## CdZnTe2 (I-42d, #122), (110)-oriented surface, 11.1-Å-thick slab
HSE06 results
EA: 3.3 eV

## Al2PAs (R3m, #160), (11-20)-oriented surface, 15.8-Å-thick slab
PBE results
EA: 4.5 eV

## alpha-MgH2 (P42/mnm), (001) surface, 13.5 Å film
PBEsol+D3(BJ) results
EA: 2.1 eV

## MgAl2H8 (P-3m1, #164), atomically thin sheet, layer count 3
SCAN results
EA: 2.9 eV

## As4SeS5, atomically thin sheet
HSEsol results
EA: 3.5 eV

## orthorhombic LaScO3, (001)-oriented surface, 11.3-Å-thick slab
WC results
EA: 1.8 eV

## Cs2PdI6 (I4/mmm), (100) surface, 13.3 Å film
HSE06@PBE results
EA: 5.2 eV

## YAlO3, thin (11-20)-oriented layer, thickness: approx. 8 Å, indexing: ordered cell, substitution: Se for outermost O
PBE results
EA: 4.3 eV

## Sb2Se2Te (R3m), sheet, 1 layer
HSE06 results
remark: doubtful
EA: 4.6 eV

## RbK5Cl6 (C2/m, #12), (010)-oriented surface, 20.0-Å-thick slab
HSE06@PBE results
EA: 1.2 eV

## rhombohedral SbI3 (R-3, #148), atomically thin sheet, layer count 2
HSE06@PBE results
EA: 3.7 eV

## Al3P2As (Imm2, #44), (010)-oriented surface, 5.9-Å-thick slab
PBE results
EA: 5.1 eV

## BeGeAs2 (R3m, #160), (11-20)-oriented surface, 3.8-Å-thick slab
PBE+D3(BJ) results
EA: 4.4 eV

## Hf3As2S3 (P-62m, #189), (10-10)-oriented surface, 6.2-Å-thick slab
PBE results
EA: 3.5 eV

## NaNO2 (Imm2, #44), (110)-oriented surface, 12.1-Å-thick slab
HSE06@PBE results
EA: 2.6 eV

## alpha-quartz SiO2 (P3221, #154), (0001)-oriented surface, 7.3-Å-thick slab
LDA results
EA: 4.6 eV
experimental value: SiO2 (phase not stated): electron affinity = 0.9 eV

## MoSSe (P-3m1, #164), atomically thin sheet, 1L
PBE0@PBE results
remark: doubtful
EA: 3.7 eV

## Bi2O2Te, thin (101)-oriented layer, thickness: approx. 8 Å, indexing: ordered cell, substitution: Sb for outermost Bi
HSEsol results
EA: 3.8 eV

## CdZnO2 (P3m1), (11-20) surface, 8.4 Å film
r2SCAN results
EA: 4.7 eV

## Na2S (Pnma, #62), (010)-oriented surface, 8.6-Å-thick slab
HSE06 results
EA: 1.9 eV

## In3Se2S, atomically thin sheet
HSE06@PBE results
remark: doubtful
EA: 4.3 eV

## CdZnCl4 (C2/m, #12), atomically thin sheet, layer count 2
RPBE+D3 results
EA: 3.6 eV

## InSb, (110)-oriented surface, 13.8-Å-thick slab
PBEsol results
EA: 4.0 eV
experimental value: electron affinity = 4.59 eV (single crystal, (110) face, photoelectric threshold minus gap)

## BiSbSe3 (C2/m), sheet, 1 layer
revPBE+D3(BJ) results
EA: 4.7 eV